First-principles data

When the (001) face of titanium ditelluride (TiTe2) (Fd-3m, no. 227) (5.4 Å film) is calculated with PBEsol (remark: doubtful), the near-Fermi-level density of states (DOS, window half-width ≈ 0.2 eV) is 0.208 states/eV per atom.
When a sheet of TaS2 (R-3m) (4 layers) is calculated with LDA+SOC, the near-Fermi-level density of states (DOS, window half-width ≈ 0.2 eV) is 0.509 states/eV per atom.
We ran PBE on the (10-10) face of tantalum nitride (TaN) (P6_3/mmc, no. 194) (10.2 Å film) and found that its near-Fermi-level density of states (DOS, window half-width ≈ 0.2 eV) is 0.404 states/eV per atom.
We ran LDA on AlNbTe4 (P2/m, no. 10) and found that its near-Fermi-level density of states (DOS, window half-width ≈ 0.2 eV) is 0.422 states/eV per atom.